First-principles data

formula	space group	system	method	remark	result
CrCuAs	P-62m	-	GGA-PBE	not the ground state	total magnetic moment per atom 1.30 μ_B/atom
Fe<sub>2</sub>Co<sub>3</sub>Ni<sub>3</sub>	Pmmm	under biaxial strain of +3% in the (001) plane	GGA-PBEsol	-	largest Fe–ligand distance in the first coordination shell 2.544 Å; relative change in the (001) interplanar spacing -4.008 %